Calculated properties

surface-bound CCCC on silicon-terminated tetragonal WSi<sub>2</sub>(112); optB88-vdW//rev-vdW-DF2 (remark: the same calculation in rev-vdW-DF2 missed its lab check); formation energy referenced to gas-phase CH<sub>4</sub> and H<sub>2</sub>: 7.14 eV